Simulation summary

DFT (LDA) gives GeSi3C6 [Cm] (pressure: 10 GPa) an atomic volume of 9 A^3/atom.